First-principles data

At the DFT (r2SCAN) level, Ga₄AlP₄N (Cm) (remark: doubtful: it includes the strain energy of another functional's geometry) shows an E_mix (ref. Ga₄AlP₅ and Ga₄AlN₅, both Imm2) of 142.2 meV/atom.
At the DFT-PBE level, Ga4AlP2N3 (Cm) shows an E_mix (ref. Ga₄AlP₅ and Ga₄AlN₅, both Imm2) of 199.4 meV/atom.